r²SCAN gives hexagonal Ba5Er2Al2ZrO13 [No. 194] a zz component of the Al electric-field-gradient tensor in its principal axis system of -0.039 ×10²¹ V/m², a η of the EFG at Al of 0.00, a magnitude of the Al quadrupole coupling constant of 0.140 MHz, a highest-frequency Al NQR line of 0.042 MHz, a zz component of the Zr electric-field-gradient tensor in its principal axis system of -3.47 ×10²¹ V/m² and a η of the EFG at Zr of 0.00.
r²SCAN gives PbNbS2 [P63/mmc] a zz component of the S electric-field-gradient tensor in its principal axis system of 0.79 ×10²¹ V/m², a η of the EFG at S of 0.00, a magnitude of the S quadrupole coupling constant of 1.33 MHz and a highest-frequency S NQR line of 0.664 MHz.
r²SCAN predicts that monoclinic La2ScTiS6 [No. 14] has a zz component of the La electric-field-gradient tensor in its principal axis system of -7.67 ×10²¹ V/m², a η of the EFG at La of 0.22, a magnitude of the La quadrupole coupling constant of 38.2 MHz, a highest-frequency La NQR line of 8.15 MHz, a zz component of the Sc electric-field-gradient tensor in its principal axis system of 1.33 ×10²¹ V/m² and a η of the EFG at Sc of 0.35.
r2SCAN+rVV10 gives K3H2Cl [P-3m1] a zz component of the H electric-field-gradient tensor in its principal axis system of -0.013 ×10²¹ V/m², a η of the EFG at H of 0.00, a magnitude of the H quadrupole coupling constant of 0.0009 MHz, a highest-frequency H NQR line of 0.0007 MHz, a zz component of the Cl electric-field-gradient tensor in its principal axis system of 1.38 ×10²¹ V/m² and a η of the EFG at Cl of 0.00.
r²SCAN predicts that tetragonal Sr2Pt3AlSi4 [No. 115] has a zz component of the Sr electric-field-gradient tensor in its principal axis system of 2.97 ×10²¹ V/m², a η of the EFG at Sr of 0.46, a magnitude of the Sr quadrupole coupling constant of 21.9 MHz, a highest-frequency Sr NQR line of 3.59 MHz, a zz component of the Al electric-field-gradient tensor in its principal axis system of -1.90 ×10²¹ V/m² and a η of the EFG at Al of 0.00.
r²SCAN gives Ca2Ni4Sn3Ge [P-4m2] a zz component of the Ca electric-field-gradient tensor in its principal axis system of 0.60 ×10²¹ V/m², a η of the EFG at Ca of 0.32, a magnitude of the Ca quadrupole coupling constant of 0.589 MHz, a highest-frequency Ca NQR line of 0.125 MHz, a zz component of the Ge electric-field-gradient tensor in its principal axis system of -7.12 ×10²¹ V/m² and a η of the EFG at Ge of 0.00.
r²SCAN predicts that Cs2SF6 [P-3m1] has a zz component of the Cs electric-field-gradient tensor in its principal axis system of 3.50 ×10²¹ V/m², a η of the EFG at Cs of 0.00, a magnitude of the Cs quadrupole coupling constant of 0.290 MHz, a highest-frequency Cs NQR line of 0.062 MHz, a zz component of the S electric-field-gradient tensor in its principal axis system of -0.053 ×10²¹ V/m² and a η of the EFG at S of 0.00.
r²SCAN gives Y8P3NSe4 [R-3m] a zz component of the P electric-field-gradient tensor in its principal axis system of -0.64 ×10²¹ V/m², a η of the EFG at P of 0.50, a zz component of the N electric-field-gradient tensor in its principal axis system of 0.38 ×10²¹ V/m², a η of the EFG at N of 0.00, a magnitude of the N quadrupole coupling constant of 0.186 MHz and a highest-frequency N NQR line of 0.140 MHz.
r2SCAN+U+rVV10 predicts that TlTi2Br6 [C2/m] has a zz component of the Tl electric-field-gradient tensor in its principal axis system of -8.60 ×10²¹ V/m², a η of the EFG at Tl of 0.28, a zz component of the Ti electric-field-gradient tensor in its principal axis system of 5.01 ×10²¹ V/m², a η of the EFG at Ti of 0.66, a magnitude of the Ti quadrupole coupling constant of 29.9 MHz and a highest-frequency Ti NQR line of 6.11 MHz.
r²SCAN gives Na3NbOF6 [P212121] a zz component of the Nb electric-field-gradient tensor in its principal axis system of -12.2 ×10²¹ V/m², a η of the EFG at Nb of 0.27, a magnitude of the Nb quadrupole coupling constant of 94.5 MHz, a highest-frequency Nb NQR line of 15.7 MHz, a zz component of the O electric-field-gradient tensor in its principal axis system of -4.29 ×10²¹ V/m² and a η of the EFG at O of 0.08.
r2SCAN+rVV10 gives tetragonal CsRb2TeF [No. 123] a zz component of the Cs electric-field-gradient tensor in its principal axis system of -5.91 ×10²¹ V/m², a η of the EFG at Cs of 0.00, a magnitude of the Cs quadrupole coupling constant of 0.490 MHz, a highest-frequency Cs NQR line of 0.105 MHz, a zz component of the Rb electric-field-gradient tensor in its principal axis system of -4.11 ×10²¹ V/m² and a η of the EFG at Rb of 0.04.
r2SCAN+rVV10 gives Cs2BeSnTe4 [Fddd] a zz component of the Cs electric-field-gradient tensor in its principal axis system of 4.50 ×10²¹ V/m², a η of the EFG at Cs of 0.95, a magnitude of the Cs quadrupole coupling constant of 0.373 MHz, a highest-frequency Cs NQR line of 0.072 MHz, a zz component of the Be electric-field-gradient tensor in its principal axis system of 0.035 ×10²¹ V/m² and a η of the EFG at Be of 0.96.
r²SCAN predicts that tetragonal ZrTi2AuN [No. 123] has a zz component of the Zr electric-field-gradient tensor in its principal axis system of -9.09 ×10²¹ V/m², a η of the EFG at Zr of 0.00, a magnitude of the Zr quadrupole coupling constant of 38.7 MHz, a highest-frequency Zr NQR line of 11.6 MHz, a zz component of the Ti electric-field-gradient tensor in its principal axis system of -7.80 ×10²¹ V/m² and a η of the EFG at Ti of 0.13.
r²SCAN predicts that tetragonal Li2TlGaO4 [No. 121] has a zz component of the Li electric-field-gradient tensor in its principal axis system of 0.08 ×10²¹ V/m², a η of the EFG at Li of 0.00, a magnitude of the Li quadrupole coupling constant of 0.077 MHz, a highest-frequency Li NQR line of 0.039 MHz, a zz component of the Tl electric-field-gradient tensor in its principal axis system of 18.9 ×10²¹ V/m² and a η of the EFG at Tl of 0.00.
r²SCAN gives orthorhombic TiAl [No. 63] a zz component of the Ti electric-field-gradient tensor in its principal axis system of -4.40 ×10²¹ V/m², a η of the EFG at Ti of 0.32, a magnitude of the Ti quadrupole coupling constant of 26.2 MHz, a highest-frequency Ti NQR line of 5.57 MHz, a zz component of the Al electric-field-gradient tensor in its principal axis system of 2.07 ×10²¹ V/m² and a η of the EFG at Al of 0.13.
r²SCAN gives La4YMg3 [P4/mmm] a zz component of the Y electric-field-gradient tensor in its principal axis system of 3.61 ×10²¹ V/m² and a η of the EFG at Y of 0.00.
r²SCAN predicts that SrY2F8 [C2] has a zz component of the Sr electric-field-gradient tensor in its principal axis system of 3.28 ×10²¹ V/m², a η of the EFG at Sr of 0.31, a magnitude of the Sr quadrupole coupling constant of 24.2 MHz, a highest-frequency Sr NQR line of 4.00 MHz, a zz component of the Y electric-field-gradient tensor in its principal axis system of 6.08 ×10²¹ V/m² and a η of the EFG at Y of 0.37.
r²SCAN gives SrMn2B6 [Immm] a zz component of the Sr electric-field-gradient tensor in its principal axis system of 9.33 ×10²¹ V/m², a η of the EFG at Sr of 0.49, a magnitude of the Sr quadrupole coupling constant of 68.8 MHz, a highest-frequency Sr NQR line of 11.2 MHz, a zz component of the Mn electric-field-gradient tensor in its principal axis system of -1.83 ×10²¹ V/m² and a η of the EFG at Mn of 0.44.
r2SCAN+rVV10 predicts that triclinic C14H15FN2O2S [No. 2] has a zz component of the S electric-field-gradient tensor in its principal axis system of 21.0 ×10²¹ V/m², a η of the EFG at S of 0.55, a magnitude of the S quadrupole coupling constant of 35.3 MHz, a highest-frequency S NQR line of 18.5 MHz, a zz component of the F electric-field-gradient tensor in its principal axis system of 27.1 ×10²¹ V/m² and a η of the EFG at F of 0.17.
r2SCAN+rVV10 gives triclinic Tl3RuBr7 [No. 1] a zz component of the Ru electric-field-gradient tensor in its principal axis system of 13.1 ×10²¹ V/m², a η of the EFG at Ru of 0.08, a magnitude of the Ru quadrupole coupling constant of 145 MHz and a highest-frequency Ru NQR line of 43.5 MHz.
r2SCAN+U gives monoclinic CsAlVO(PO4)2·H2O [No. 14] a zz component of the Cs electric-field-gradient tensor in its principal axis system of -4.91 ×10²¹ V/m², a η of the EFG at Cs of 0.97, a magnitude of the Cs quadrupole coupling constant of 0.407 MHz, a highest-frequency Cs NQR line of 0.078 MHz, a zz component of the Al electric-field-gradient tensor in its principal axis system of 0.61 ×10²¹ V/m² and a η of the EFG at Al of 0.55.
r²SCAN gives tetragonal Hf2ZrNbO [No. 123] a zz component of the O electric-field-gradient tensor in its principal axis system of 0.01 ×10²¹ V/m².
r2SCAN+U predicts that tetragonal BiMn(AsO4)2 [No. 119] has a zz component of the Bi electric-field-gradient tensor in its principal axis system of -8.55 ×10²¹ V/m², a η of the EFG at Bi of 0.00, a magnitude of the Bi quadrupole coupling constant of 87.2 MHz, a highest-frequency Bi NQR line of 14.5 MHz, a zz component of the Mn electric-field-gradient tensor in its principal axis system of -2.05 ×10²¹ V/m² and a η of the EFG at Mn of 0.00.
r²SCAN predicts that Sr2CaLaO4 [P2/m] has a zz component of the Ca electric-field-gradient tensor in its principal axis system of 0.62 ×10²¹ V/m², a η of the EFG at Ca of 0.50, a magnitude of the Ca quadrupole coupling constant of 0.612 MHz, a highest-frequency Ca NQR line of 0.128 MHz, a zz component of the La electric-field-gradient tensor in its principal axis system of -6.52 ×10²¹ V/m² and a η of the EFG at La of 0.61.
r²SCAN gives orthorhombic Ag14ZnGe [No. 38] a zz component of the Zn electric-field-gradient tensor in its principal axis system of 1.28 ×10²¹ V/m², a η of the EFG at Zn of 0.24, a magnitude of the Zn quadrupole coupling constant of 3.77 MHz and a highest-frequency Zn NQR line of 1.12 MHz.
r²SCAN predicts that orthorhombic LaYAg [No. 63] has a zz component of the La electric-field-gradient tensor in its principal axis system of 4.88 ×10²¹ V/m², a η of the EFG at La of 0.14, a magnitude of the La quadrupole coupling constant of 24.3 MHz, a highest-frequency La NQR line of 5.20 MHz, a zz component of the Y electric-field-gradient tensor in its principal axis system of 6.51 ×10²¹ V/m² and a η of the EFG at Y of 0.23.
r²SCAN predicts that Zr3MnGa3 [C2/m] has a zz component of the Mn electric-field-gradient tensor in its principal axis system of -2.39 ×10²¹ V/m², a η of the EFG at Mn of 0.37, a magnitude of the Mn quadrupole coupling constant of 19.1 MHz and a highest-frequency Mn NQR line of 5.58 MHz.
r²SCAN predicts that monoclinic Cu5In [No. 12] has a zz component of the In electric-field-gradient tensor in its principal axis system of 2.35 ×10²¹ V/m², a η of the EFG at In of 0.30, a magnitude of the In quadrupole coupling constant of 43.9 MHz and a highest-frequency In NQR line of 7.26 MHz.
r²SCAN predicts that monoclinic Ba8AuGa2 [No. 12] has a zz component of the Ga electric-field-gradient tensor in its principal axis system of -3.95 ×10²¹ V/m², a η of the EFG at Ga of 0.69, a magnitude of the Ga quadrupole coupling constant of 16.3 MHz and a highest-frequency Ga NQR line of 8.80 MHz.
r²SCAN predicts that orthorhombic Y2ZrCo2 [No. 71] has a zz component of the Co electric-field-gradient tensor in its principal axis system of -3.06 ×10²¹ V/m², a η of the EFG at Co of 0.38, a magnitude of the Co quadrupole coupling constant of 31.0 MHz and a highest-frequency Co NQR line of 6.55 MHz.
r²SCAN predicts that CrCoRh2 [I4/mmm] has a zz component of the Cr electric-field-gradient tensor in its principal axis system of -0.94 ×10²¹ V/m², a η of the EFG at Cr of 0.00, a magnitude of the Cr quadrupole coupling constant of 3.41 MHz, a highest-frequency Cr NQR line of 1.70 MHz, a zz component of the Co electric-field-gradient tensor in its principal axis system of 1.99 ×10²¹ V/m² and a η of the EFG at Co of 0.00.
r²SCAN gives double perovskite Ca2MgIrO6 a zz component of the Ca electric-field-gradient tensor in its principal axis system of -2.11 ×10²¹ V/m², a η of the EFG at Ca of 0.19, a magnitude of the Ca quadrupole coupling constant of 2.08 MHz, a highest-frequency Ca NQR line of 0.445 MHz, a zz component of the Mg electric-field-gradient tensor in its principal axis system of -0.32 ×10²¹ V/m² and a η of the EFG at Mg of 0.67.